[harmonic transition-state theory on optB88-vdW//rev-vdW-DF2] elementary step RhCl(CO)2* → Rh(CO)2* + Cl* on C2H5-covered Rh(111) with 5.0 preadsorbed C2H5 per nm², 1.01 nm² surface supercell (remark: the same calculation in rev-vdW-DF2 missed its lab check on clean surfaces' barriers; may be too fast, as any rise to the separated fragments isn't counted): log10 of the reactive sticking probability at 300 °C, assuming no blocking by the layer = 0.0